{"compound": "AlN", "space_group": "F-43m, No. 216", "system": "(110)-oriented surface, 9.3 Å film", "observed": "AlN (P63mc): ionisation energy 9.5 eV (air-exposed epitaxial film, unchanged after sputter and anneal, synchrotron ARUPS)", "method": "LAK", "ionization energy [eV]": 5.87}
{"compound": "HfO2", "space_group": "P42/nmc", "system": "(100) surface, 9.0 Å film", "method": "revPBE", "ionization energy [eV]": 4.88}
{"compound": "ZrSnS4", "space_group": "P2/m, No. 10", "system": "nanosheet, 3 layers", "method": "PBE+D3(BJ)", "ionization energy [eV]": 6.55}
{"compound": "AlB2P3", "space_group": "Cmc21, No. 36", "system": "(110)-oriented surface, 5.2 Å film", "method": "DFT-PBE", "ionization energy [eV]": 5.47}